crystal; system; functional; remark; C_Q(⁷¹Ga) [MHz]
amorphous InGaZnO4 of low density (5.24 g/cm³); Ga atom (bonded to 4 O at 1.82 to 1.88 Å) (the lower in coupling of 2 such), defect-free, quenched sample 7; HSE06 on r²SCAN geometries; "such values missed their lab check; a learned potential made the glass"; -13.0